First-principles data

Calculations on interstitial B at the Σ5 (310)[001] symmetric tilt grain boundary in fcc Cu (one B atom per 0.20 nm² of boundary, pulled along its normal at 0 K with the lateral lattice held, 40-site bicrystal 3.6 Å across at its narrowest with boundaries 12 Å apart, strain counted from the clean bicrystal's length, tension positive) with RPBE (remark: not fully relaxed) yield an axial stress at an applied strain of 19.5% of 10.0 GPa and an axial stress at an applied strain of 21% of 10.1 GPa.